First-principles data

Formula & Case & Functional & Remark & log₁₀ of the reaction probability per gas-surface collision at 300 °C, without blocking by the layer \\
\hline
reaction RuCl2(CO)3* → RuCl2(CO)2* + CO* on Ru/Si-terminated CsCl-type RuSi(110) precovered with 6.2 CH3 per nm² & A = 0.97 nm² & harmonic transition-state theory on rev-vdW-DF2 & this method missed its lab check on clean surfaces' barriers; the surface itself rearranges; the layer rearranges into a higher form than its reference, and a lower one may exist; may be too fast, as any rise to the separated fragments isn't counted & -0.6 \\
bond-breaking step (CH$_3$)$_3$CNH$_2$* → CH$_3$C(CH$_2$)(CH$_3$)NH$_2$* + hydrogen adatom on molybdenum (110) with a preadsorbed (CH$_3$)$_3$CN density of 2.9 nm⁻² & A = 1.75 nm² & harmonic transition-state theory on RPBE//rev-vdW-DF2 & may be too fast, as any rise to the separated fragments isn't counted & -27.9 \\
dissociation of adsorbed CH$_3$CH$_2$I into adsorbed CH$_3$CHI and H on F-precovered Rh(111) (9.9 F atoms per nm²) & A = 1.01 nm² & harmonic transition-state theory on rev-vdW-DF2 & this method missed its lab check on clean surfaces' barriers; any barrier to entering the layer is left out & 0.0 \\
decomposition of SiHCl$_3$* to SiHCl$_2$* + Cl* over Ni/Si-terminated NiSi(111) in the presence of coadsorbed CO (8.6 nm⁻²) & A = 1.16 nm² & harmonic transition-state theory on RPBE//rev-vdW-DF2 & the barrier may be too high, as the path starts above the reactants' lowest state; the surface itself rearranges; the layer rearranges into a higher form than its reference, and a lower one may exist; further bonds break past the saddle & -35.5 \\